{"compound": "Na₄H₃F", "space_group": "P4/mmm", "method": "DFT-PBE", "mean atomic volume [Å^3/atom]": 13.7}
{"compound": "Pb₂MoWO₈", "space_group": "I-4", "method": "GW (G0W0 from PBE)", "theoretical band gap E_g [eV]": 4.49}
{"compound": "Cr₅Te₅S₃", "space_group": "Cm", "method": "DFT-PBEsol", "remark": "doubtful", "largest on-site spin moment [μ_B]": 2.602}
{"compound": "Ge₂SiN₄", "space_group": "P2₁/m", "method": "DFT-PBEsol", "mean atomic volume [Å^3/atom]": 11.7}
{"compound": "GeBi₂Se₂Te₂", "space_group": "R3m", "method": "LAK", "electron effective mass m* [mₑ]": 0.17}
{"compound": "Cs₂PdPt₂Se₄", "space_group": "Fmmm", "system": "(110) face, d_slab = 8.6 Å", "method": "DFT-r2SCAN", "work function φ [eV]": 4.28}
{"compound": "TiTaC₂", "space_group": "Pmmn", "system": "vanadium substitutional on titanium, 1 of 8 replaced", "method": "DFT-r2SCAN", "substitutional energy [eV]": 1.26}
{"compound": "ReMoO₆", "space_group": "P4mm", "system": "Ta_Mo, 1 of 4 replaced", "method": "DFT-PBE", "lattice constant a [Å]": 5.345, "unit-cell edge length c [Å]": 3.924, "⟨d⟩ from the doped site to its 6 NNs [Å]": 1.991, "relative variation of the volume per atom [%]": 1.767}
{"compound": "A15 trichromium silicide", "system": "Si_Cr⁰, supercell of 32 atoms, under silicon-rich conditions", "method": "PW91", "remark": "doubtful: it includes the strain energy of another functional's geometry", "energy of formation [eV]": 0.61}
{"compound": "TiRuSi", "system": "(001) surface slab, slab thickness of about 7 Å, indexed in the ordered cell, Si atoms nearest the surface replaced with Al", "method": "DFT-PBE", "mean NN distance [Å]": 2.460, "thickness between the outermost atoms [Å]": 6.019, "substituent–host nearest-neighbor distance in the film [Å]": 2.471}
{"compound": "PbSi2Ge3", "space_group": "Cm", "method": "DFT-PBE", "mean atomic volume [Å^3/atom]": 25.3}
{"compound": "Janus PtSSe", "system": "2D form, 3 ML", "method": "PBE+D3(BJ)", "mean NN distance [Å]": 2.447, "thickness between the outermost atoms [Å]": 12.15, "average layer-to-layer distance [Å]": 4.805}